At the r²SCAN+D3(BJ) level, Cl_Se in Li3 S1 Se3 Ta1 (R3m) (substituted fraction x = 1/12) shows a net spin magnetization integrated over the cell of 1 μB and a maximum local spin moment of 0.445 μB.
According to r²SCAN+D3(BJ), A15 Nb3Ge (Pm-3n) has a DOS near EF (about ±0.4 eV) of 1.050 states/eV per atom.
According to DFT-r2SCAN, a neutral Sb vacancy in In2BiSbTe4 (P2/m) (32-atom cell, from the pure elements) (remark: doubtful) has an E_f of -0.27 eV.
According to PET-OMat-S (machine-learned potential), Ni1 Pt3 V6 (Amm2) has a bulk elastic modulus of 213 GPa.
At the DFT-PBEsol level, Ge_P (site 1 of 3) in Al2 Ga6 N5 P3 (Pm) (substituted fraction x = 1/6) shows a calculated gap between the highest occupied and lowest unoccupied levels of 0.000 eV.
According to r²SCAN+D3(BJ)-ATM, Ag4 Ge2 Hg1 S7 (Cc) (remark: doubtful: it includes the strain energy of another functional's geometry) has a formation energy from the elements of -0.35 eV per atom.
At the MS1 level, K2 Na1 P1 (Cmcm) shows a calculated VBM–CBM gap of 0.89 eV.
According to DFT-HSE06, the (001) surface of bct Sn (I4/mmm) (11.8 Å film) (remark: doubtful: it includes the strain energy of another functional's geometry) has a specific surface energy of 0.35 J m-2. Measurements on Sn (I41/amd) find a mean surface energy of 0.685 J/m² (at the melting point).
According to DFT-PBEsol, C1 Ge1 Si2 (C2) has a formation energy from the elements of 0.17 eV per atom.
According to DFT-HSE06, Mo1 Ta3 W2 (010) (Cmmm) (thickness t = 6.8 Å) has a DOS near EF (about ±0.2 eV) of 0.802 states/eV per atom.
At the DFT-HSE06 level, Ba4 Cl1 Sb1 Te2 (100) (I4/mmm) (thickness t = 6.9 Å) shows an IP of 3.62 eV.
According to r²SCAN+SOC, a vanadium-for-niobium substitution in Mo1 N6 Nb2 Zr3 (P-6m2) (substituted fraction x = 1/8) (remark: doubtful: it includes the strain energy of another functional's geometry) has a substitution energy E_sub of 0.80 eV.